crystal & case & theory & remark & overall reaction energy, normalized per atom removed [eV] \\
\hline
fluorinated monoclinic HfO2(-111), with 18.3 F per nm² & reaction Hf* + 4 F* + 3 Hhfac(g) → Hf vacancy + HfF(hfac)3(g) + 3 HF(g) at a top Hf atom (originally bonded to 6 F; already out on the surface, 6.3 Å from its lattice site), in a rebuilt form of the surface, 1.31 nm² cell & HSE06-D3(BJ)//r2SCAN+rVV10 & r2SCAN+rVV10 missed its lab check on which materials etch; the surface has many rebuilt forms, and lower ones may exist; the surface is metastable, as it has a lower form & 2.00 \\